Simulation summary

Calculations on Ni-site Pt (Pt(Ni)) (site 3 of 5) in orthorhombic Mn2Fe3Ni7 in F222 (14.3% Pt) with r2SCAN yield a density of states within about 0.4 eV of the Fermi level of 0.615 states/eV per atom, a spin polarisation near the Fermi level of -50.61 %, a net spin moment of the cell of 20.87 μB and a largest spin moment on one atom of 3.671 μB.
With PBEsol, we obtain for monoclinic Mg4Zr2AgAu3Ga4 in Pm a density of states within about 0.4 eV of the Fermi level of 0.414 states/eV per atom and an energy of mixing from Mg2ZrAu2Ga2 and Mg2ZrAg2Ga2 in the R-3m structure of 0.860 meV/atom.